Compound; Space group; System; Functional; Remark; Result; measured
Ca3Tl2Cd; P-3m1; -; optB88-vdW; -; "D(E) averaged from about 0.4 eV below to about 0.4 eV above EF 0.555 states/eV per atom; Voigt–Reuss–Hill shear modulus 18.82 GPa; aggregate Young's modulus Y (VRH) 47.52 GPa; highest Gamma-point phonon wavenumber of the calculated cell 157.4 1/cm; formation energy referenced to the Pm-3m phases of CaTl and CaCd -5.345 meV per atom; Voigt-Reuss-Hill Poisson ratio ν_VRH 0.263"; -
TaVN2; P-6m2; -; PET-OMat-S (machine-learned potential); -; heat of formation -1.16 eV atom⁻¹; -
zincblende beryllium selenide; F-43m; under biaxial strain of -0.75% in the (001) plane; rSCAN; -; calculated E_gap 3.02 eV; unstrained BeSe (F-43m): band gap 4.0 eV
RbH; Fm-3m; on the lattice of KH; GGA-PBE; without LO-TO splitting; highest optical phonon frequency at Γ 557 1/cm; -
MgAgAs-type TiPtGe; -; pressure: 12 GPa; GGA-PBEsol; -; "Voigt-Reuss-Hill Poisson ratio ν_VRH 0.357; longitudinal wave velocity of the polycrystalline aggregate 5.414 km/s; polycrystalline transverse sound velocity 2.550 km/s; elastic-constant Debye temperature TD 337.4 K"; -
rocksalt tin arsenide; -; uniaxial strain ∥ [001]: +1%; r²SCAN; -; "(ρλ)_ab 9.649 10⁻¹⁶ Ω m²; (ρλ)_c 9.585 10⁻¹⁶ Ω m²; energy relative to the unstrained structure 1.123 meV per atom; uniaxial stress σ (positive in tension) 1.402 GPa"; -
strontium monosilicide (SrSi); Cmcm; -; GGA-PBEsol; doubtful; ⟨vF⟩ 3.560 10⁵ m/s; -
LuTl3; Pm-3m; -; SCAN; doubtful; "D(E) averaged from about 0.2 eV below to about 0.2 eV above EF 0.434 states/eV per atom; ⟨vF⟩ 7.382 10⁵ m/s"; -